{"formula": "tetragonal Nb₂TiN₃", "sg": "I4/mmm", "case": "on the lattice of Hf2TiN3", "xc": "revTPSS", "calculated VBM–CBM gap [eV]": 0.0}
{"formula": "In5GaAlN7", "sg": "R3m", "xc": "r2SCAN", "remark": "doubtful: the gap is so narrow that the bands may be inverted", "hole effective mass mh* harmonically averaged over directions [m_0]": 0.116}